DFT results

1. CuInP2Se6 (monolayer, CuInP2S6-type), with +1% strain applied biaxially, initialized polar and then relaxed, upward dipole: r2SCAN meta-GGA (remark: the same calculation in r2SCAN+rVV10 missed its lab check) height of the mobile cation above the layer's middle 1.341 Å